First-principles data

Ni2LuCaAs2 [P-3m1, No. 164]; PBEsol+DMFT; theoretical bandgap energy 0.00 eV
hexagonal La2O3; HSE06 hybrid DFT; theoretical bandgap energy 5.32 eV; vs lab value: band gap = 6.0 eV
Ga3Os [P42/mnm, No. 136], biaxially strained by +1.2% in the (001) plane; HSE06 hybrid DFT; theoretical bandgap energy 1.16 eV
marcasite-type RuAs2 [Pnnm], +2% uniaxial strain along [001]; HSE06 hybrid DFT; theoretical bandgap energy 0.90 eV; vs lab value: unstrained RuAs2 (Pnnm): band gap = 0.8 eV